Computed values

Calculations on an O atom (bonded to 2 Ga and 1 Zn at 1.89 to 2.02 Å) in amorphous InGaZnO4 (cooled at 3 K/ps) (defect-free, quenched sample 3) with LAK on r²SCAN geometries (remark: such values missed their lab check; a learned potential made the glass) yield an oxygen-17 quadrupolar coupling C_Q of -1.69 MHz.
Calculations on an O atom (bonded to 2 In, 1 Ga and 1 Zn; 2.22 Å from the defect) at interstitial H (charge -1; as a hydroxyl; nearest metals Zn at 2.4 Å, Zn at 2.5 Å, In at 2.6 Å, In at 2.6 Å and In at 3.1 Å) in amorphous In-Ga-Zn oxide (In:Ga:Zn = 5:1:6) with LAK on r²SCAN geometries (remark: such values missed their lab check; a learned potential made the glass; it may ionize in a larger cell; metals trap two of the electrons, and in HSE06 such forms are almost never as stable as charge +1; includes a lasting rearrangement of the glass) yield an oxygen-17 quadrupolar coupling C_Q of 2.67 MHz.
Calculations on an O atom (bonded to 4 In; 3.21 Å from the defect) at an O vacancy holding one H (charge -1; as H on metal; the missing O was bonded to 2 In and 2 Ga; nearest metals Ga at 2.0 Å, In at 2.2 Å, In at 2.4 Å, Ga at 2.5 Å and Ga at 3.3 Å) in amorphous In-Ga oxide (In:Ga = 3:1) with DFT-r2SCAN (remark: such values missed their lab check; a learned potential made the glass; it may ionize in a larger cell; metals trap two of the electrons, and in HSE06 such forms are almost never as stable as charge +1; includes a lasting rearrangement of the glass) yield an oxygen-17 quadrupolar coupling C_Q of 1.53 MHz and an asymmetry ηQ of the quadrupole coupling tensor of 0.79.
With HSE06 on r²SCAN geometries, we obtain for an O atom (bonded to 3 In; to 3 In and 1 Zn without the defect; 2.75 Å from the defect) at an O vacancy (charge 0; the missing O was bonded to 3 In; nearest metals In at 1.8 Å, In at 2.3 Å, In at 2.3 Å, In at 3.1 Å and In at 3.6 Å) in amorphous In-Ga-Zn oxide (In:Ga:Zn = 10:1:1) (remark: such values missed their lab check; a learned potential made the glass; it may ionize in a larger cell) an oxygen-17 quadrupolar coupling C_Q of 3.55 MHz.